Simulation summary

| Compound | System | Functional | Remark | Result |
|---|---|---|---|---|
| amorphous InGaZnO4 of low density (5.24 g/cm³) | In atom (bonded to 6 O; 2.82 Å from the defect) at interstitial H (charge -1; as a hydroxyl; nearest metals In at 2.5 Å, In at 2.7 Å, Zn at 2.8 Å, In at 2.8 Å and In at 3.1 Å) | r²SCAN | not checked against measurements; a learned potential made the glass; metals trap two of the electrons, and in HSE06 such forms are almost never as stable as charge +1; includes a lasting rearrangement of the glass; without the cell's charged background, about 0.2 eV higher per unit of positive charge; with the core hole its sign may differ | In 1s binding energy shift in the initial-state approximation, relative to the In mean in the pristine film 0.04 eV; initial-state In 1s core-level shift (CLS) from the same atom's binding energy in the pristine structure 0.32 eV |
| amorphous indium gallium zinc oxide with an atomic ratio of In:Ga:Zn = 2:1:1 | In atom (neighbours O at 2.02, 2.10, 2.12, 2.14 and 2.17 Å; nearest metal Ga at 3.11 Å), defect-free, melt-quenched sample 2 | r²SCAN | not checked against measurements; a learned potential made the glass | In 1s binding energy shift in the initial-state approximation, relative to the In mean in the pristine film -0.24 eV |
| amorphous In-Ga mixed oxide with a molar In-to-Ga ratio of 2:1 | In atom (bonded to 5 O; 2.16 Å from the defect) at an O vacancy (charge +2; the missing O was bonded to 3 In and 1 Ga; nearest metals Ga at 2.1 Å, In at 2.2 Å, In at 2.6 Å, In at 2.6 Å and Ga at 3.3 Å) | r²SCAN | not checked against measurements; a learned potential made the glass; without the cell's charged background, about 0.2 eV higher per unit of positive charge; with the core hole its sign may differ | In 1s binding energy shift in the initial-state approximation, relative to the In mean in the pristine film 0.32 eV; initial-state In 1s core-level shift (CLS) from the same atom's binding energy in the pristine structure 0.39 eV |
| amorphous indium gallium zinc oxide with an atomic ratio of In:Ga:Zn = 3:1:2 | In atom (bonded to 5 O; 3.86 Å from the defect) at an O vacancy holding two H (charge +2; as one H on metal and a hydroxyl; the missing O was bonded to 2 In and 1 Ga; nearest metals In at 2.1 Å, In at 2.4 Å, Ga at 2.4 Å, Ga at 3.2 Å and Zn at 3.5 Å) | r²SCAN | not checked against measurements; a learned potential made the glass; without the cell's charged background, about 0.2 eV higher per unit of positive charge; with the core hole its sign may differ | In 1s binding energy shift in the initial-state approximation, relative to the In mean in the pristine film 0.41 eV; initial-state In 1s core-level shift (CLS) from the same atom's binding energy in the pristine structure -0.04 eV |
| amorphous In-Zn mixed oxide with a molar In-to-Zn ratio of 2:1 | In atom (bonded to 5 O; 3.26 Å from the defect) at interstitial H (charge -1; as a hydroxyl; nearest metals In at 2.5 Å, Zn at 2.6 Å, In at 2.7 Å, In at 2.9 Å and In at 2.9 Å) | r²SCAN | not checked against measurements; a learned potential made the glass; it may ionize in a larger cell; metals trap two of the electrons, and in HSE06 such forms are almost never as stable as charge +1; includes a lasting rearrangement of the glass; without the cell's charged background, about 0.2 eV higher per unit of positive charge; with the core hole its sign may differ | In 1s binding energy shift in the initial-state approximation, relative to the In mean in the pristine film -0.15 eV; initial-state In 1s core-level shift (CLS) from the same atom's binding energy in the pristine structure -0.14 eV |
| amorphous indium gallium zinc oxide with an atomic ratio of In:Ga:Zn = 1:3:2 | In atom (bonded to 6 O; 2.79 Å from the defect) at interstitial H (charge +1; as a hydroxyl; nearest metals Zn at 2.4 Å, In at 2.5 Å, In at 2.8 Å, Ga at 2.9 Å and Zn at 2.9 Å) | r²SCAN | not checked against measurements; a learned potential made the glass; without the cell's charged background, about 0.2 eV higher per unit of positive charge; with the core hole its sign may differ | In 1s binding energy shift in the initial-state approximation, relative to the In mean in the pristine film 0.13 eV; initial-state In 1s core-level shift (CLS) from the same atom's binding energy in the pristine structure 0.28 eV |
| amorphous In-Ga mixed oxide with a molar In-to-Ga ratio of 1:1 | In atom (bonded to 5 O; 2.95 Å from the defect) at interstitial H (charge -1; as H on metal; nearest metals Ga at 1.6 Å, In at 1.9 Å, Ga at 2.7 Å, In at 2.9 Å and Ga at 3.0 Å) | r²SCAN | not checked against measurements; a learned potential made the glass; usually not the lowest form at this charge; without the cell's charged background, about 0.2 eV higher per unit of positive charge; with the core hole its sign may differ | In 1s binding energy shift in the initial-state approximation, relative to the In mean in the pristine film -0.06 eV; initial-state In 1s core-level shift (CLS) from the same atom's binding energy in the pristine structure 0.08 eV |
| amorphous In-Ga mixed oxide with a molar In-to-Ga ratio of 3:1 | In atom (bonded to 5 O; to 6 O without the defect; 2.51 Å from the defect) at an O vacancy (charge +2; the missing O was bonded to 2 In and 2 Ga; nearest metals In at 2.2 Å, Ga at 2.4 Å, In at 2.5 Å, Ga at 2.6 Å and Ga at 3.4 Å) | r²SCAN | not checked against measurements; a learned potential made the glass; includes a lasting rearrangement of the glass; without the cell's charged background, about 0.2 eV higher per unit of positive charge; with the core hole its sign may differ | In 1s binding energy shift in the initial-state approximation, relative to the In mean in the pristine film -0.01 eV; initial-state In 1s core-level shift (CLS) from the same atom's binding energy in the pristine structure -0.05 eV |
| amorphous indium gallium zinc oxide with an atomic ratio of In:Ga:Zn = 5:1:6 | In atom (with a share of the trapped electrons; neighbours O at 2.08, 2.12 and 2.17 Å; nearest metal Zn at 2.58 Å; 1.5 Å from the defect) at an O vacancy (charge 0; the missing O was bonded to 1 In and 3 Zn; nearest metals In at 1.5 Å, Zn at 1.8 Å, Zn at 1.9 Å, Zn at 2.6 Å and Zn at 3.0 Å) | r²SCAN | not checked against measurements; a learned potential made the glass; with the core hole its sign may differ | In 1s binding energy shift in the initial-state approximation, relative to the In mean in the pristine film 0.37 eV; initial-state In 1s core-level shift (CLS) from the same atom's binding energy in the pristine structure 0.28 eV |
| amorphous indium gallium zinc oxide with an atomic ratio of In:Ga:Zn = 4:1:1 | In atom (bonded to 6 O; 2.93 Å from the defect) at interstitial H (charge +1; as a hydroxyl; nearest metals Zn at 2.3 Å, In at 2.6 Å, Ga at 2.7 Å, In at 2.7 Å and In at 2.9 Å) | r²SCAN | not checked against measurements; a learned potential made the glass; includes a lasting rearrangement of the glass; without the cell's charged background, about 0.2 eV higher per unit of positive charge; with the core hole its sign may differ | In 1s binding energy shift in the initial-state approximation, relative to the In mean in the pristine film 0.10 eV; initial-state In 1s core-level shift (CLS) from the same atom's binding energy in the pristine structure 0.06 eV |
| amorphous indium gallium zinc oxide with an atomic ratio of In:Ga:Zn = 1:1:2 | In atom (bonded to 5 O; 3.90 Å from the defect) at interstitial H (charge +1; as a hydroxyl; nearest metals Zn at 2.5 Å, Zn at 2.6 Å, In at 2.7 Å, In at 2.8 Å and Ga at 2.9 Å) | r²SCAN | not checked against measurements; a learned potential made the glass; includes a lasting rearrangement of the glass; without the cell's charged background, about 0.2 eV higher per unit of positive charge; with the core hole its sign may differ | In 1s binding energy shift in the initial-state approximation, relative to the In mean in the pristine film 0.04 eV; initial-state In 1s core-level shift (CLS) from the same atom's binding energy in the pristine structure 0.15 eV |
| amorphous-phase In₂O₃ | In atom (neighbours O at 2.12, 2.17, 2.19 and 2.22 Å; H at 1.83 Å; nearest metal In at 3.13 Å; 1.83 Å from the defect) at an O vacancy holding one H (charge +1; as H on metal; the missing O was bonded to 3 In; nearest metals In at 2.1 Å, In at 2.3 Å, In at 3.1 Å, In at 3.7 Å and In at 3.9 Å) | r²SCAN | not checked against measurements; a learned potential made the glass; includes a lasting rearrangement of the glass; without the cell's charged background, about 0.2 eV higher per unit of positive charge; with the core hole its sign may differ | In 1s binding energy shift in the initial-state approximation, relative to the In mean in the pristine film 0.72 eV; initial-state In 1s core-level shift (CLS) from the same atom's binding energy in the pristine structure 0.33 eV |
| amorphous In-Zn mixed oxide with a molar In-to-Zn ratio of 1:1 | In atom (bonded to 6 O; 3.29 Å from the defect) at an O vacancy holding one H (charge +1; as H on metal; the missing O was bonded to 1 In and 3 Zn; nearest metals Zn at 1.7 Å, In at 2.2 Å, Zn at 2.4 Å, Zn at 2.5 Å and In at 3.3 Å) | r²SCAN | not checked against measurements; a learned potential made the glass; without the cell's charged background, about 0.2 eV higher per unit of positive charge; with the core hole its sign may differ | In 1s binding energy shift in the initial-state approximation, relative to the In mean in the pristine film -0.08 eV; initial-state In 1s core-level shift (CLS) from the same atom's binding energy in the pristine structure -0.14 eV |
| amorphous indium gallium zinc oxide with an atomic ratio of In:Ga:Zn = 3:1:1 | In atom (bonded to 5 O; 3.41 Å from the defect) at interstitial H (charge +1; as a hydroxyl; nearest metals In at 2.4 Å, In at 2.8 Å, Zn at 2.8 Å, In at 2.8 Å and In at 2.9 Å) | r²SCAN | not checked against measurements; a learned potential made the glass; without the cell's charged background, about 0.2 eV higher per unit of positive charge; with the core hole its sign may differ | In 1s binding energy shift in the initial-state approximation, relative to the In mean in the pristine film 0.12 eV; initial-state In 1s core-level shift (CLS) from the same atom's binding energy in the pristine structure 0.01 eV |
| amorphous indium gallium zinc oxide with an atomic ratio of In:Ga:Zn = 4:2:3 | In atom (neighbours O at 2.05, 2.13, 2.14 and 2.34 Å; H at 1.77 Å; nearest metal Ga at 3.16 Å; 1.77 Å from the defect) at an O vacancy holding two H (charge 0; as two H on metals; the missing O was bonded to 3 In; nearest metals In at 2.0 Å, In at 2.2 Å, In at 2.3 Å, Ga at 3.0 Å and Zn at 3.1 Å) | r²SCAN | not checked against measurements; a learned potential made the glass; with the core hole its sign may differ | In 1s binding energy shift in the initial-state approximation, relative to the In mean in the pristine film 0.23 eV; initial-state In 1s core-level shift (CLS) from the same atom's binding energy in the pristine structure 0.23 eV |
| amorphous indium gallium zinc oxide with an atomic ratio of In:Ga:Zn = 5:1:3 | In atom (bonded to 5 O; 2.88 Å from the defect) at interstitial H (charge +1; as a hydroxyl; nearest metals Zn at 2.4 Å, In at 2.7 Å, In at 2.9 Å, In at 2.9 Å and In at 2.9 Å) | r²SCAN | not checked against measurements; a learned potential made the glass; includes a lasting rearrangement of the glass; without the cell's charged background, about 0.2 eV higher per unit of positive charge; with the core hole its sign may differ | In 1s binding energy shift in the initial-state approximation, relative to the In mean in the pristine film 0.05 eV; initial-state In 1s core-level shift (CLS) from the same atom's binding energy in the pristine structure -0.16 eV |
| amorphous In-Zn mixed oxide with a molar In-to-Zn ratio of 5:1 | In atom (bonded to 6 O; 3.03 Å from the defect) at interstitial H (charge +1; as a hydroxyl; nearest metals In at 2.5 Å, In at 2.6 Å, In at 2.7 Å, In at 2.9 Å and In at 3.0 Å) | r²SCAN | not checked against measurements; a learned potential made the glass; without the cell's charged background, about 0.2 eV higher per unit of positive charge; with the core hole its sign may differ | In 1s binding energy shift in the initial-state approximation, relative to the In mean in the pristine film -0.27 eV; initial-state In 1s core-level shift (CLS) from the same atom's binding energy in the pristine structure -0.03 eV |
| amorphous In-Ga-Zn oxide (In:Ga:Zn = 2:1:2) | In atom (neighbours O at 2.07, 2.08, 2.14, 2.17 and 2.23 Å; nearest metal In at 3.26 Å), defect-free, quenched sample 2 | r²SCAN | not checked against measurements; a learned potential made the glass | In 1s binding energy shift in the initial-state approximation, relative to the In mean in the pristine film -0.01 eV |
| amorphous indium gallium zinc oxide with an atomic ratio of In:Ga:Zn = 10:1:1 | In atom (bonded to 6 O; 3.32 Å from the defect) at interstitial H (charge -1; as a hydroxyl; nearest metals Zn at 2.5 Å, In at 2.6 Å, In at 2.6 Å, In at 3.0 Å and In at 3.3 Å) | r²SCAN | not checked against measurements; a learned potential made the glass; it may ionize in a larger cell; metals trap two of the electrons, and in HSE06 such forms are almost never as stable as charge +1; without the cell's charged background, about 0.2 eV higher per unit of positive charge; with the core hole its sign may differ | In 1s binding energy shift in the initial-state approximation, relative to the In mean in the pristine film 0.03 eV; initial-state In 1s core-level shift (CLS) from the same atom's binding energy in the pristine structure 0.09 eV |